DFT results

Task: estimate the transition-state theory on optB88-vdW//r2SCAN+rVV10 (no better than guessing on published processes) result for the initial uptake of tetrakis(dimethylamido)titanium after the inhibitor (dimethylamino)trimethylsilane (100 Pa; a layer with a one-molecule gap in each cell wherever it stays) on bare Ru(0001) surface versus an amorphous Si3N4 surface with 4.3 NH2 per nm² and 4.3 NH per nm² (precursor at 10 Pa) (remark: r2SCAN+rVV10 missed its lab check on sticking probabilities; first steps on ideal surfaces, not a film's selectivity; one patch of a glass that a learned potential made; the slab has a lower form; this approach missed its lab check on selectivity; uptake on Ru(0001) may be too high).
Answer: log10 of the uptake rate on Ru(0001) over that on Si3N4 (150 °C) 1.1, log10 of the uptake rate on Ru(0001) over that on Si3N4 (250 °C) 2.4 and log10 of the uptake rate on Ru(0001) over that on Si3N4 (350 °C) 3.3